First-principles data

## amorphous SiO2 with 2.1 OSiMe3 and 2.1 OH per nm², O atom (in O3; bonded to 2 O) of reacted O3 (turned into CH3O3 (with CH3 from the slab, on Si)), coverage 0.69 per nm²
PBEsol ΔSCF on r²SCAN+rVV10 geometries results
remark: its lab check passed, but had no case like this; one small patch, and a learned potential made the glass; the surface is metastable, as it has a lower form; other products may be lower; less sure, as electrons probably drifted into a level that the hole pulls down
E<sub>B</sub>(O 1s) (adsorbate-free surface E<sub>vac</sub> = 0, calibrated to one experimental line): 539.61 eV
E<sub>B</sub>(O 1s) − E<sub>B</sub>(substrate O 1s): 2.07 eV

## hydroxylated wurtzite ZnO(0001) surface with 5.6 OH per nm² in bridge sites, surface O atom (bonded to 2 H and Zn; donating 2 H bonds to O; 0.6 Å above the adsorbate-free surface's top heavy atom) beside reacted Si2Cl6 (split into Cl5Si2 (on O) and Cl (on Zn)), surface concentration Γ = 0.92 nm⁻²
r²SCAN ΔSCF on r²SCAN+rVV10 geometries results
remark: its lab check passed, but had no case like this; the slab has an unscreened polarization field; the slab's own field lowers the top's lines by roughly 0.2 eV against the substrate's; other products may be lower
E<sub>B</sub>(O 1s) (adsorbate-free surface E<sub>vac</sub> = 0, calibrated to one experimental line): 535.98 eV
E<sub>B</sub>(O 1s) − E<sub>B</sub>(substrate O 1s): 2.71 eV
O 1s CLS in the initial-state approximation, relative to the substrate peak: 0.95 eV

## clean α-Al<sub>2</sub>O<sub>3</sub>(0001), surface O atom (bonded to 3 Al, and to C of the adsorbate; 0.1 Å below the adsorbate-free surface's top heavy atom) beside intact adsorbed CH2, surface concentration Γ = 0.73 nm⁻²
HSE06 ΔSCF on r²SCAN+rVV10 geometries results
E<sub>B</sub>(O 1s) (adsorbate-free surface E<sub>vac</sub> = 0, calibrated to one experimental line): 536.74 eV
E<sub>B</sub>(O 1s) − E<sub>B</sub>(substrate O 1s): 1.50 eV

## hydroxylated monoclinic HfO<sub>2</sub>(-111) surface (2.3 terminal OH/nm², 2.3 bridging OH/nm²), surface O atom (bonded to 2 Hf; 0.7 Å below the adsorbate-free surface's top heavy atom) beside the adsorbed product of the step O-H* + O-MoO2Cl* → (O)2MoO2* + HCl (earlier: MoO2Cl2 binds at O-H and loses Cl as HCl), surface concentration Γ = 0.76 nm⁻²
r²SCAN ΔSCF on r²SCAN+rVV10 geometries results
remark: its lab check passed, but had no case like this; the product may have lower forms
E<sub>B</sub>(O 1s) (adsorbate-free surface E<sub>vac</sub> = 0, calibrated to one experimental line): 534.21 eV
E<sub>B</sub>(O 1s) − E<sub>B</sub>(substrate O 1s): -0.99 eV
O 1s CLS in the initial-state approximation, relative to the substrate peak: -1.04 eV
O 1s final-state shift vs. the substrate line: 0.05 eV